Calculated properties

Compound & Symmetry & Theory & Heat of formation [eV/atom] & experiment \\
\hline
Tm$_{3}$Sc$_{2}$Ru$_{2}$ & C2/c & DFT (r2SCAN) & -0.41 & - \\
ZnTiN2 & Cm & r2SCAN+rVV10 & -1.07 & - \\
NbN & P$\bar{6}$2m & DFT (r2SCAN) & -1.34 & NbN (phase not stated): formation enthalpy = -236.4 kJ/mol (298.15 K) \\
Na$_{2}$Ba$_{4}$C$_{12}$H$_{7}$ & P$\bar{3}$m1 & r2SCAN+rVV10 & -0.31 & - \\
SiB$_{3}$N$_{4}$ & R$\bar{3}$m & DFT (r2SCAN) & -1.16 & - \\
AlTaO$_{4}$ & I4$_{1}$/a & DFT (r2SCAN) & -3.15 & - \\
PaAs & Fm-3m & DFT-PBEsol & -1.04 & - \\
Ca5Si4B30 & Amm2 & DFT (r2SCAN) & -0.38 & - \\